Task: estimate the DFT (PBEsol) result for Co in P6_3/mmc (relaxed [2-1-10] tensile loading at a fixed hydrostatic pressure of 8 GPa, with the pressurized crystal as the stress and strain reference).
Answer: magnetic moment per 2-atom cell at 8.4% tensile strain 3.17 μ_B and magnetic moment per 2-atom cell at 10% tensile strain 3.19 μ_B

Q: What does HSE06 hybrid DFT give for Gd_Sn in tetragonal rutile SnO2 (remark: a lower state may be missing; not checked against measurements)?
A: The full width at half maximum of the emission band at 300 K for electron capture at charge 0 is 0.67 eV.